Calculated properties

NbPd2 [C2/m] by PET-MAD-S 1.6 (machine-learned potential) -> maximum phonon frequency at Γ (simulation cell) 243.0 cm-1
RhBi2 [C2/m] by PET-MAD-S 1.6 (machine-learned potential) -> maximum phonon frequency at Γ (simulation cell) 131.8 cm-1
GeS [R-3m] by rVV10 (remark: doubtful: it relaxed to a cell whose proportions differ from the given one's by over 8%) -> maximum phonon frequency at Γ (simulation cell) 327.6 cm-1
Y2MgO4 [Fd-3m] by DFT (PBEsol) -> maximum phonon frequency at Γ (simulation cell) 544.1 cm-1